Ra2Ba3Br10 in Amm2; DFT-HSE06; calculated minimum direct band gap: 4.87 eV
TlAg2(CN)3 in Cm; DFT-r2SCAN; V/N: 20.1 Å³/atom